r²SCAN+rVV10 run on clean anatase TiO₂(101), surface O atom (bonded to 3 Ti, and to Al of the adsorbate; 1.2 Å below the adsorbate-free surface's top heavy atom) beside the adsorbed product of the step AlMe2* → AlMe* + Me* (earlier: AlMe3 monomer dissociates at its bond to Me), θ = 0.86 nm⁻² (remark: the product may have lower forms) finished: length of the shortest oxygen–titanium bond = 2.02 angstrom, longest O-Ti bond distance = 2.09 angstrom, distance from surface O to the bonded Al atom of the adsorbate = 1.86 angstrom